According to DFT (LDA), Ca<sub>3</sub>GeS in Pnma has a hole eff. mass (directional harmonic avg.) of 0.768 m_0 and a ΔE relative to Imma of -67.89 meV atom⁻¹.

At the HSE06@PBE level, lanthanum lutetium oxide in P3m1 ((0001) plane strained biaxially by -0.75%) shows a computed minimum vertical band gap of 6.481 eV. Experimentally, unstrained LaLuO3 (perovskite, Pnma) has an optical gap of 5.6 eV.

According to DFT-PBE, Cu3CSe in Pmmm (+1% uniaxial strain along [100]) has a N(E) within ~0.2 eV of E<sub>F</sub> of 0.795 states/eV per atom, a strain energy of 0.386 meV atom⁻¹ and a σ (uniaxial, tension positive) of 0.766 GPa.

According to DFT-PBEsol, TiZrHf<sub>2</sub>O<sub>8</sub> in P-42m ((001) plane strained biaxially by +0.75%) (remark: without LO-TO splitting) has an ω<sub>max</sub>(Γ) of 723 cm^-1.